First-principles data

* orthorhombic erbium ultraphosphate: r2SCAN electron mass (along b) 0.51 m_e, electron mass (along c) 0.55 m_e, electron mass (along a) 0.57 m_e
* Sr2GeAs2 (P21/c): r2SCAN+rVV10 electron mass (at 6° from c) 0.24 m_e, electron mass (along b) 0.67 m_e, electron mass (at 6° from the normal to the bc plane) 2.0 m_e
* PuSe2IBr (#2): r2SCAN+rVV10 electron mass (at 3° from b) 18 m_e
* C20H22MnN12O4 (#2): r2SCAN+rVV10 electron mass (at 14° from [1−11]) 1.6 m_e, electron mass (at 5° from [10−1]) 3.9 m_e, electron mass (at 19° from b) 6.2 m_e